Calculated properties

crystal & method & remark & differential E_ads(O) at final coverage [eV] & average E_ads of O [eV] \\
\hline
atomic oxygen on the Ti(0001) surface following a 123 L O2 exposure at 400 K & r2SCAN (VASP) & - & -4.74 & -5.90 \\
monolayer Rh/Ru(0001) surface with oxygen adsorbed from 1 L of O2 at 700 K & r2SCAN (VASP) & - & -2.04 & -2.04 \\
monolayer Rh/Pt(111) surface with oxygen adsorbed from 3 L of O2 at 600 K & the mean of r2SCAN and BEEF-vdW & - & -2.51 & -2.49 \\
O/Rh(111) (ε = -2%, 5 L O2 dosed at 390 K) & BEEF-vdW (VASP) & - & -1.62 & -1.70 \\
monolayer Mo/W(110) surface with oxygen adsorbed from 30 L of O2 at 400 K & r2SCAN (VASP) & - & -4.20 & -4.34 \\
atomic oxygen on the Ni(111) surface following a 220 L O2 exposure at 200 K & r2SCAN (VASP) & - & -1.40 & -2.08 \\
oxygen on Pt(111), after 1 L of O2 at 250 K & r2SCAN (VASP) & - & -1.20 & -1.17 \\
oxygen on a monolayer of Pd on Ru(0001), after 1 L of O2 at 700 K & BEEF-vdW (VASP) & - & -0.62 & -0.61 \\
monolayer Pt/Ir(111) surface with oxygen adsorbed from 1 L of O2 at 450 K & the mean of r2SCAN and BEEF-vdW & - & -0.64 & -0.57 \\
atomic oxygen on the Co(0001) surface following a 30 L O2 exposure at 200 K & r2SCAN (VASP) & - & -2.35 & -2.58 \\
monolayer Pd/Pt(111) surface with oxygen adsorbed from 1000 L of O2 at 250 K & the mean of r2SCAN and BEEF-vdW & a saddle wasn't confirmed & -1.26 & -1.26 \\
monolayer Pt/Ru(0001) surface with oxygen adsorbed from 1000 L of O2 at 450 K & the mean of r2SCAN and BEEF-vdW & - & -0.37 & -0.31 \\
monolayer Rh/Ir(111) surface with oxygen adsorbed from 4.9 L of O2 at 450 K & BEEF-vdW (VASP, hop ceiling: 0.2) & - & -1.34 & -1.63 \\
atomic oxygen on the V(110) surface following a 300 L O2 exposure at 600 K & BEEF-vdW (VASP) & - & -2.25 & -4.05 \\
atomic oxygen on the Re(0001) surface following a 8 L O2 exposure at 400 K & BEEF-vdW (VASP) & - & -2.98 & -3.24 \\
atomic oxygen on the Ir(111) surface following a 1 L O2 exposure at 450 K & the mean of r2SCAN and BEEF-vdW & - & -1.60 & -1.62 \\
oxygen on Ru(0001), after 1000 L of O2 at 250 K & BEEF-vdW (VASP) & - & -1.30 & -2.14 \\
atomic oxygen on the Pd(111) surface following a 1 L O2 exposure at 700 K & the mean of r2SCAN and BEEF-vdW & - & -1.41 & -1.42 \\
atomic oxygen on the Zr(0001) surface following a 1000 L O2 exposure at 300 K & r2SCAN (VASP) & - & -5.04 & -5.86 \\